Sr6MgCdIr2O12 (No. 155) by r2SCAN => maximum local spin moment 0.432 μ_B
MnNiTi2O6 (No. 146) by r²SCAN+rVV10 => maximum local spin moment 3.996 μ_B
RhCuF8 (No. 44) by PBEsol => maximum local spin moment 0.984 μ_B
In2MnFeO6 (No. 187) by HSEsol (remark: not the ground state) => maximum local spin moment 3.951 μ_B
Al2SeS (P-6m2), P substituting for S, 1 in 8 by PBEsol+D3(BJ) => maximum local spin moment 0.119 μ_B
Ti2CrN3 (Immm), (010) surface, 8.3 Å film by HSEsol => maximum local spin moment 2.703 μ_B
Ca3MnO4 (No. 12), +0.5% biaxial strain in the (010) plane ({110} of the parent cubic lattice) by PBE+U => maximum local spin moment 4.586 μ_B
CdCl2-type CoCl2 (R-3m) by rev-vdW-DF2 => maximum local spin moment 2.481 μ_B [experiment: ordered moment 3.1 μB (rhombohedral, for Co, neutron diffraction)]
Y2TaNbO8 (No. 5), neutral niobium-on-yttrium antisite (site 2 of 2), 24-atom supercell by PBE (remark: doubtful) => maximum local spin moment 1.307 μ_B
double perovskite Sr2CoReO6 by PBE (remark: not the ground state) => maximum local spin moment 2.343 μ_B
Ni2O3 (nickelic oxide) (No. 167), (0001) surface, film thickness 6.6 Å by r2SCAN => maximum local spin moment 1.225 μ_B
Ga5AlSb6 (No. 156), neutral gallium monovacancy (site 1 of 5), 36-atom supercell by r2SCAN => maximum local spin moment 0.123 μ_B
Tl2VCS (P-6m2), (11-20) surface, 6.9 Å film by HSEsol => maximum local spin moment 1.166 μ_B
Cd2Mn3Te5 (No. 8) by PBE (remark: not the ground state) => maximum local spin moment 4.811 μ_B
Cr2MnO4 (Fd-3m) by PBEsol (remark: not the ground state) => maximum local spin moment 4.252 μ_B
NbV2MoO6 (No. 146) by r²SCAN+rVV10 => maximum local spin moment 1.892 μ_B
InSi19C20 (R3m) by PBE (remark: doubtful: the moment doesn't fit the electron count, so bands are partly filled on this k-mesh) => maximum local spin moment 0.129 μ_B
matlockite-type BaFBr, neutral barium monovacancy, 24-atom supercell by PBEsol => maximum local spin moment 0.071 μ_B
SrCrO2 (P4/mmm) by PBE+U => maximum local spin moment 3.399 μ_B
Ba3Mn2O8 (R-3m) by PBEsol => maximum local spin moment 1.573 μ_B
BiSbSeTe2, substitutional silicon on the antimony site in a sheet, sublattice concentration 1/4 by LAK => maximum local spin moment 0.183 μ_B
MnZrO3 (No. 148) by PBEsol => maximum local spin moment 4.000 μ_B
InCr3O4Cl4, sheet by PBE => maximum local spin moment 2.447 μ_B
VNbO4 (I-4m2), (100) surface, 5.8 Å film by PBEsol => maximum local spin moment 1.479 μ_B